Computed values

Calculations on an F atom (bonded to C; F-C 1.37 Å) of intact adsorbed hexafluorobutadiene on bare MgO (100) substrate (surface concentration Γ = 0.71 nm⁻²) with HSE06 ΔSCF on r²SCAN+rVV10 geometries (remark: not checked against measurements; at best metastable, as a reacted form is lower) yield a F 1s core-electron binding energy shift (ΔCEBE) from F attached to C by a bond of 1.35 Å in gaseous C4F6 of -2.84 eV. Calculations on an F atom (in F4Ta; bonded to Ta; one of 2 alike) of reacted TaF5 (split into F4Ta (on Hf and O) and F (on Hf)) on HfO2(-111) (monoclinic, clean surface) (surface concentration Γ = 0.76 nm⁻²) with HSE06 ΔSCF on r²SCAN+rVV10 geometries (remark: not checked against measurements; other products may be lower) yield a F 1s core-electron binding-energy shift relative to molecular TaF5 in the gas phase, F bound to Ta, mean over 5 atoms of -3.16 eV. With HSE06 ΔSCF on r²SCAN geometries, we obtain for Be on Ga's site next to F on N's site in wurtzite GaN (P63mc) (charge -1, atom: F with 1 Be at 1.63 Å and 1 Ga at 1.97 Å, part of the defect) (remark: such values missed their lab check, which had only other elements) a F 1s core-level binding energy shift relative to substitutional F on the N site in charge state +2 of -2.64 eV. Calculations on a complex of a substitutional F impurity at the O site and a substitutional N impurity at the O site in hexagonal La2O3 (charge -2, on the O site with 6 La at 2.73 Å and the O site with 4 La at 2.37 to 2.45 Å, atom: F with 6 La at 2.70 to 2.98 Å, 5 O at 2.96 to 3.10 Å and 1 N at 3.11 Å, part of the defect) with PBEsol ΔSCF on r²SCAN geometries (remark: such values missed their lab check, which had only other elements; less sure, as charge may have moved towards the hole) yield a F 1s core-level binding energy shift relative to substitutional F on the O site in charge state +1 of -0.48 eV. Calculations on an F atom (bonded to Ta; F-Ta 1.87 Å; one of 4 alike) of intact adsorbed TaF5 on H/Si(100)-(2×1) (1 ML, one H per dimer atom) (surface concentration Γ = 0.85 nm⁻²) with r²SCAN ΔSCF on r²SCAN+rVV10 geometries (remark: not checked against measurements; less sure, as electrons probably drifted into a level that the hole pulls down) yield a F 1s core-electron binding-energy shift relative to molecular TaF5 in the gas phase, F bound to Ta, mean over 5 atoms of -2.50 eV and a ΔEFS(F 1s) relative to the mean over 5 F atoms bonded to Ta in gaseous TaF5 of -1.65 eV. With PBEsol ΔSCF on r²SCAN+rVV10 geometries, we obtain for an F atom (bonded to 3 W of the surface) of reacted MoF6 (split into F5Mo (on O and W) and F (on W)) on W(110)-(2×1) with 0.5 ML of O in threefold hollow sites (surface concentration Γ = 0.88 nm⁻²) (remark: not checked against measurements; other products may be lower) a F 1s binding energy shift relative to F bonded to Mo in gas-phase MoF6 (work function of the adsorbate-free surface added) of -3.12 eV. With HSE06 ΔSCF on r²SCAN+rVV10 geometries, we obtain for an F atom (in F4HO2W; bonded to W; accepting 2 H bonds from O; one of 4 alike) of the adsorbed product of the step O-WF5* + H2O2 → O-WF4(OOH)* + HF (earlier: WF6 binds at O-H and loses F as HF) on α-cristobalite SiO2(101) with 4.9 single silanols per nm² (coverage 0.61 per nm²) (remark: not checked against measurements; the product may have lower forms) a F 1s binding energy shift relative to F bonded to W in gas-phase WF6 of -2.04 eV.